{"formula": "Se2SnTe2Zn3", "sg": "Amm2", "xc": "LAK", "E_f [eV atom⁻¹]": -0.5}
{"formula": "AsB2Bi", "sg": "P-4m2", "xc": "DFT (r2SCAN)", "remark": "without LO-TO splitting", "maximum zone-center phonon frequency (no LO-TO splitting) [1/cm]": 640}
{"formula": "Cl2HfS2", "sg": "P-1", "xc": "r2SCAN+D3(BJ)", "E_f [eV atom⁻¹]": -1.7}
{"formula": "NbSi2Ti", "sg": "Amm2", "xc": "PET-MAD-S 1.6 (machine-learned potential)", "lowest optical-branch frequency at the BZ center (negative for an imaginary mode) [1/cm]": 184.3}
{"formula": "alpha-Ti", "sg": "P6_3/mmc", "case": "(10-10) biaxial strain, ε = -1.2%", "xc": "EAM (force field)", "energy relative to the unstrained structure [meV per atom]": 3.013, "average in-plane stress (tensile positive) [GPa]": -2.308}
{"formula": "InLu2OZr", "sg": "P4/mmm", "xc": "MACE-MPA-0 (machine-learned potential)", "remark": "without LO-TO splitting", "maximum zone-center phonon frequency (no LO-TO splitting) [1/cm]": 301}
{"formula": "SZn", "sg": "P3m1", "case": "(0001) biaxial strain, ε = +1.6%", "xc": "DFT (PBEsol)", "lowest optical-branch frequency at the BZ center (negative for an imaginary mode) [1/cm]": 33.42, "direction-averaged optical dielectric constant": 6.071, "directionally averaged long-wavelength refractive index": 2.464, "ne − no": -0.014, "experiment": "unstrained SZn (phase not stated): electronic permittivity 5.07 (square of refractive index, labelled sodium D line); unstrained SZn (wurtzite, P63mc): size of the birefringence 0.004 (single crystal, at 1400 nm); unstrained SZn (zincblende, F-43m): refractive index 2.36 (single crystal, n0)"}
{"formula": "AuPt2Zn", "sg": "I-4m2", "case": "(001) biaxial strain, ε = -2%", "xc": "rVV10", "density of states within about 0.2 eV of the Fermi energy [states/eV per atom]": 0.680, "average band velocity magnitude at EF [10⁵ m/s]": 3.909}
{"formula": "CdHfIn2O6", "sg": "R3", "xc": "MACE-MPA-0 (machine-learned potential)", "bulk modulus B0 [GPa]": 146}
{"formula": "CoMnNiPt", "sg": "Pmmm", "case": "(001) biaxial strain, ε = -0.75%", "xc": "hybrid DFT (HSE06)", "theoretical E_gap [eV]": 0.0}
{"formula": "Ir3PtSn8", "sg": "Pm-3m", "xc": "DFT (r2SCAN)", "highest phonon frequency at q = 0 for the cell used in the calculation [1/cm]": 179.7}
{"formula": "Al2Mn3Zr", "sg": "P4/mmm", "xc": "DFT (PBEsol)", "remark": "doubtful: it relaxed to a cell whose proportions differ from the given one's by over 8%; without LO-TO splitting", "maximum zone-center phonon frequency (no LO-TO splitting) [1/cm]": 310}
{"formula": "Ag2PSr", "sg": "I-4m2", "xc": "hybrid DFT (HSE06)", "remark": "doubtful: it includes the strain energy of another functional's geometry", "E_f [eV atom⁻¹]": -0.4}
{"formula": "alpha-AuTi3", "xc": "HISS", "lowest optical-branch frequency at the BZ center (negative for an imaginary mode) [1/cm]": 140.8}
{"formula": "YRu2Ga3", "sg": "P6/mmm", "xc": "DFT (PBEsol)", "V/N [Å³ per atom]": 17}
{"formula": "In3AlSb2As2", "sg": "R3m", "xc": "MACE-MPA-0 (machine-learned potential)", "remark": "without LO-TO splitting", "maximum zone-center phonon frequency (no LO-TO splitting) [1/cm]": 307}